First-principles data

F-decorated O vacancy near the interface of amorphous ZrO2 on amorphous SiO2, 0.3 Å into the amorphous ZrO2 from interface 1
functional: r2SCAN meta-GGA
remark: one site in one model; a lower structure may be missing; not checked against measurements
binding energy E_b referenced to an isolated F atom, positive for a bound state, for the Fermi level at the valence band maximum of amorphous ZrO2: 3.82 eV
F binding energy with E_F at midgap of a-ZrO2 (free-atom reference, positive = bound): 5.81 eV